Simulation summary

crystal  symmetry  functional  B_0 [GPa]  measured
Ga2NiLi4  #166  r²SCAN  47  -
Al2AcN3  #36  r²SCAN  147  -
Al3Mo4Ge5  #153  r²SCAN  178  -
ordered Sc0.5Ga0.5N  #33  r²SCAN  164  -
Hf3As2Se9  #157  r2SCAN+D4  22  -
monoclinic AlGaO3  -  r²SCAN  193  -
Al3SiP2ON7  #6  r²SCAN  207  -
BeZn3S4  #160  r²SCAN  82  -
Li2TiO3  Fddd  r2SCAN+U  123  -
RhTc3Y2  #194  PBEsol  178  -
MnBe3  Pm-3m  PBEsol  161  -
Ge3Sb4Te3  R3m  r2SCAN+rVV10  32  -
CaGa2P2  P2/m  r²SCAN  68  -
potassium pentavanadate (K3V5O14)  #157  r2SCAN+rVV10  49  -
Hf6Mg2CN7  #225  r²SCAN  254  -
Mo3TiN4  #42  r²SCAN  356  -
FeRh15O24  R3  r2SCAN+U  249  -
PaB4  #127  r²SCAN  226  -
Sr4GeSiB4O14  #1  r²SCAN  95  -
anatase titanium(IV) oxide  #141  r2SCAN+U  198  bulk modulus 179 GPa (anatase, K' refined as 4.5, high-pressure X-ray diffraction)
Zr4Mo  C2/m  r²SCAN  104  -
YAlTe2Cl2  P2/c  r²SCAN  11  -
ZnNi3Ge2  #191  PBEsol  154  -
molybdic anhydride (MoO3)  #4  r²SCAN  33  -